Ba2CoSe2O6Cl2 (Pnnm, no. 58) by r2SCAN+U → magnitude of C_Q(Cl) 11.9 MHz, highest-frequency Cl NQR line 6.35 MHz